Calculated properties

| Formula | Symmetry | Case | Theory | Remark | Surface energy [J/m²] |
|---|---|---|---|---|---|
| FeGa3 | P42/mnm | (001) surface, 6.6 Å film | PBE | doubtful | 1.70 |